In7P5As2 (space group C2) (C2 order with 52% unlike pairs) was studied in r2SCAN, where its relative energy taking the C2 atomic ordering with 48% unlike-species pairs as zero equals -0.356 meV atom⁻¹.